- NbCoCuIn (F-43m): HISS+SOC (remark: doubtful: the gap is so narrow that the bands may be inverted) electron effective mass 0.78 m_0
- CsSnFBr2 (P21/m), (010) facet, 10.9-Å-thick slab: HSE06 γ_surf 0.16 J/m2
- YPtPdIn (P63mc), neutral vacant palladium site (Va_{Pd}), 32-atom cell, chemical potentials of the pure elements: r²SCAN+SOC (remark: doubtful: it includes the strain energy of another functional's geometry) ΔEf 1.47 eV
- RhAuSn2 (P-3m1), (11-20) facet, 10.4-Å-thick slab: r²SCAN average nearest-neighbor distance 2.670 Å, distance between the top and bottom atomic planes of the slab 8.340 Å, shortest interatomic distance 2.584 Å